First-principles data

compound, space group, case, functional, remark, highest phonon wavenumber at q = 0 (without LO–TO splitting) [cm⁻¹]
CuCd2GaS4, "I-4, #82", -, HSE06, without LO-TO splitting, 346
TaW3, "Immm, #71", under biaxial strain of -1% in the (001) plane, EAM (force field), without LO-TO splitting, 219